1. AlTa2O6 (P21/c): r²SCANh formation energy -3.09 eV per atom
2. Cu2B2Se3S (C2): r²SCAN electronic permittivity 8.61, lowest optical vibration at Γ 78 cm⁻¹, highest vibration at Γ, with the longitudinal shift 631 cm⁻¹
3. MgZn2Te3 (Cc): r²SCAN bulk modulus 45 GPa
4. zinc chromate (Cmcm): HSE06+D3 magnetic moment 0.00 μB per atom
5. Nd2Co2In (Cmmm): r²SCAN density 7.59 g/cm³, energy above competing phases 39 meV/atom, states at Fermi level 0.49 per eV per atom
6. Hg3ZrTe2Cl6 (P21/c): HSE06 theoretical least direct gap 3.81 eV
7. BaAgZn (P63/mmc): r²SCAN magnetic moment 0.00 μB per atom
8. tristrontium magnesium disilicate (C2/c): r²SCAN magnetic moment 0.00 μB per atom
9. gold(III) phosphate (C2/c): r²SCAN density 5.70 g/cm³, energy above competing phases -123 meV/atom, cohesive energy 4.46 eV/atom
10. Sc2IrIn(1 0 2) (P4/mmm): r²SCAN work function 3.79 eV
11. Ca5VO6 (C2/m): HSE06 (remark: without scattering by spins) lattice thermal conductivity along a at 300 K by the Boltzmann equation in HSE06 16.17 W/(m K), lattice thermal conductivity along b at 300 K by the Boltzmann equation in HSE06 15.58 W/(m K), lattice thermal conductivity along c at 300 K by the Boltzmann equation in HSE06 16.63 W/(m K), mean lattice thermal conductivity with one isotope of each element at 300 K by the Boltzmann equation in HSE06 16.08 W/(m K), lattice thermal conductivity in its best direction at 300 K by the Boltzmann equation in HSE06 17.19 W/(m K)
12. Nb6FeAl(1 1 1) (Pm-3): r²SCAN surface energy 2.41 J/m²
13. Pd3S2 (R32): r²SCAN density 7.41 g/cm³, energy above competing phases 114 meV/atom, cohesive energy 3.92 eV/atom, states at Fermi level 0.36 per eV per atom
14. LiGaTeS (I212121): r²SCAN's bands fitted to HSE06's (with spin-orbit coupling) band gap of the bands used, in HSE06 with spin-orbit coupling 2.80 eV
15. infinite-layer barium cuprate: r²SCAN+U density 6.38 g/cm³, energy above competing phases 65 meV/atom
16. RbZn4P3 (P4/mmm): r²SCAN+rVV10 density 4.52 g/cm³, energy above competing phases -14 meV/atom, cohesive energy 2.67 eV/atom